Simulation summary

Within rev-vdW-DF2, MoCp2Cl2 adsorbed on Mo(110) precovered with 11.4 H per nm² (1.75 nm² cell) (remark: this method missed its lab check on clean surfaces; an adsorbed state may be short-lived; it may split as it lands; it binds differently on the clean surface) is found to have a change in E_ads with respect to the pristine surface (positive = less strongly bound) of 0.95 eV.